DFT results

At the r²SCAN level, La2Ni3PdSb4 in P-4m2 shows a R at λ = 450 nm of 42 %, a R at λ = 550 nm of 48 %, a R at λ = 633 nm of 50 % and a R at λ = 650 nm of 50 %.